Calculated properties

* MgHg3S2O2 [P3m1]: PBE (remark: doubtful: the cell and its end members may not have kept one structure) mixing enthalpy with respect to P3m1 MgHg3O4 and P3m1 MgHg3S4 74.90 meV atom⁻¹
* MgHg3SO3 [P3m1]: MACE-MPA-0 (machine-learned potential) (remark: doubtful: the cell and its end members may not have kept one structure) mixing enthalpy with respect to P3m1 MgHg3O4 and P3m1 MgHg3S4 125.1 meV atom⁻¹